First-principles data

At the HSE06 level, regular aluminum-oxygen bond near the interface of amorphous Al2O3 on amorphous SiO2 (0.6 Å into the amorphous Al2O3 from interface 1, total charge 0, reaction: Al-O + H2O → Al-OH + H-O) (remark: one path at one site in one model; the bonds that change differ from those named; an end point may not be fully relaxed; more than one step, with one saddle converged; not checked against measurements) shows an energy of the transition state relative to the neutral site alone and H2O in the gas of 0.21 eV. At the r²SCAN level, regular indium-oxygen bond near the interface of amorphous Al2O3 on amorphous InGaZn4O7 (2.0 Å into the amorphous InGaZn4O7 from interface 2, total charge 0, reaction: In-O + H2O → In-OH + H-O) (remark: one path at one site in one model; more than one step, with one saddle converged; not checked against measurements) shows an energy of the transition state relative to the neutral site alone and H2O in the gas of 0.80 eV.